Computed values

1. Rb4HIBr2 [P2/m]: HSE06 hybrid DFT Debye temperature from elastic constants 131.3 K
2. rhombohedral Cd$_4$Mg$_2$Te$_7$Zn [R3m]: DFT (PBEsol) Debye temperature from elastic constants 170.6 K
3. tetragonal Mo$_2$Rh$_3$RuSi$_2$ [I4mm]: PET-OMat-S (machine-learned potential) Debye temperature from elastic constants 496.2 K
4. LuAlWO6 [P312]: DFT (PBEsol) Debye temperature from elastic constants 486.4 K
5. trigonal Al$_2$GaPSb$_2$ [P3m1]: DFT-LDA Debye temperature from elastic constants 328.9 K
6. IrAgCu2 [P4/mmm]: HSE06 hybrid DFT Debye temperature from elastic constants 267.4 K
7. rhombohedral Be$_2$S$_4$TeZn$_3$ [R3m]: DFT (PBEsol) Debye temperature from elastic constants 383.6 K
8. hexagonal CuInSc [P6$_3$/mmc]: HSEsol Debye temperature from elastic constants 357.6 K